Calculated properties

Q: What does r2SCAN give for the (001) facet of monoclinic Nb₂VC₂ (niobium vanadium carbide) (C2/m, no. 12) (thickness t = 5.5 Å)?
A: The work function is 3.26 eV.

Q: What does HSE06 give for a neutral As vacancy (8-fold site) in KBe4As3 (P4/mmm) (32-atom cell) (remark: doubtful)?
A: The net spin moment of the cell is 1 μB.

Task: estimate the r2SCAN result for In-site Mo (MoIn) in chalcopyrite CuInTe₂ (1 of 8 replaced).
Answer: net spin moment of the cell 1 μB and largest spin moment on one atom 0.878 μB

Q: What does PBEsol give for cubic intermetallic MgAgCuIn(110) surface (F4̄3m, no. 216) (thickness t = 6.9 Å) (remark: doubtful: the cells may differ in a second way, such as a distortion that only some of them made, so their differences needn't come from the stated change)?
A: The surface energy is 0.89 J/m2.

Q: What does MACE-MPA-0 (machine-learned potential) give for tetragonal intermetallic TiV₅Pt₂ (P4̄m2, no. 115)?
A: The shear modulus (Hill average) is 82.31 GPa, the Young's modulus (Hill average) is 214.5 GPa, the highest zone-centre vibration of the computed cell is 272.1 cm⁻¹, the energy of mixing from Ti3Pt and V3Pt in the Pm-3n structure is 1.368 meV/atom, the Poisson's ratio (Hill average) is 0.303 and the longitudinal speed of sound in a polycrystal is 5.378 km/s.

Task: estimate the LDA result for a (10-10) film of HfNbCSn (about 8 Å thick, with Al for the outermost Sn).
Answer: density of states within about 0.2 eV of the Fermi level 0.788 states/eV per atom

Task: estimate the r2SCAN result for the (100) surface of Sr2SnSb2 (P4/mbm) (12.3 Å film) (remark: doubtful).
Answer: work function 2.88 eV

Q: What does PET-MAD-S 1.6 (machine-learned potential) give for trigonal CaZn₂Sb₂ (calcium zinc antimonide) (P3̄m1, no. 164)?
A: The formation energy is -0.58 eV/atom.